Calculated properties

When α-cobalt metal (#194) (uniaxial strain ε = -1% along [1-100]) is calculated with PBEsol+DMFT, the long-time d-shell moment in the paramagnet (maximum over sites) is 0.637 μ_B, the largest instantaneous d-shell magnetic moment is 1.580 μ_B and the ratio of the quasiparticle effective mass to the band mass is 1.994.
When rhombohedral CaGeF6 (#166) is calculated with DFT (LDA), the electron effective mass is 0.56 m0.
We ran PBEsol+D3(BJ) on chalcopyrite lithium indium ditelluride (+2.4% (110) biaxial strain) and found that its theoretical direct band gap is 1.389 eV. Experiment gives unstrained LiInTe2 (tetragonal, I-42d) a band gap of 1.5 eV (direct).
When Pd7Zn (I4/mmm) is calculated with r2SCAN+SOC, the cell volume per atom is 14.7 Å^3/atom.
We ran DFT-HSE06 on tetragonal Ga3AlN4 (#121) (-1.2% (001) biaxial strain) and found that its theoretical band gap Eg is 3.68 eV. In experiments on Al0.25Ga0.75N (alloy, amorphous), the optical gap is 4.1 eV (film, from transmission cutoff near 300 nm, UV-visible transmission).
When monoclinic CsNaK4I6 (#12) is calculated with DFT-HSE06 (remark: doubtful: it includes the strain energy of another functional's geometry), the formation energy referenced to the P-3m1 phases of NaK2I3 and CsK2I3 is 13.91 meV/atom.
We ran DFT-PBEsol on tetragonal CdY2ScC (#123) and found that its bulk modulus K is 84 GPa.
When rhombohedral In2Ga3PAs4 (#160) is calculated with PET-MAD-S 1.6 (machine-learned potential), the VRH shear modulus G is 34.20 GPa, the polycrystalline Young's modulus (Hill) is 86.42 GPa, the elastic constant C11 is 110.7 GPa, the elastic constant C12 is 37.99 GPa, the elastic constant C13 is 31.19 GPa and the elastic constant C33 is 126.4 GPa.
We ran DFT (LDA) on tetragonal Al4AsSb3 (#121) and found that its cell volume per atom is 26.7 Å^3/atom.
When triclinic Sr5Ca3Ru2N8 (#1) is calculated with DFT-HSE06, the harmonic mean of the directional hole effective masses is 1.593 m0.
We ran DFT-r2SCAN on trigonal K3ClBr2 (#164) (under 1 GPa) and found that its lattice constant a is 4.518 angstrom, its c-axis lattice parameter is 11.07 angstrom, its mass per unit volume is 2.651 g/cc, its ⟨dNN⟩ is 3.179 angstrom, its minimum first-shell distance around Cl is 3.126 angstrom and its maximum first-shell Cl–neighbour separation r_max is 3.126 angstrom.
When tetragonal TiPt2Ni (#123) (in the ZrPt2Ni lattice) is calculated with DFT-PBEsol (remark: without LO-TO splitting), the top zone-centre optical mode is 171 cm⁻¹.